Calculations on polar Pca2₁ orthorhombic ZrO2 ((001) film, ε_biax = -3%, homogeneous ferroelectric switching with a tetragonal intermediate structure) with DFT-PBEsol (remark: not checked against measurements) yield a ferroelectric switching barrier of 44.8 meV per formula unit and a spontaneous polarization Ps (half the switched charge along c) of 64.4 μC/cm².

Calculations on polar orthorhombic (Pca21) Hf0.5Zr0.5O2 with Ga on 6.25% of the cation sites and compensating vacancies on 1.56% of the O sites ((001) film at -2% biaxial strain, one quasi-random Hf15Zr15Ga2O63 cell, uniform polarization reversal with oxygen crossing the cation planes, through Pbcm) with DFT (LDA) (remark: not checked against measurements) yield a ferroelectric switching barrier of 120.2 meV per formula unit, an E_reversed − E_initial (dopants fixed in place) of 9.2 meV per formula unit and a spontaneous polarization Ps (half the switched charge along c) of 70.8 μC/cm².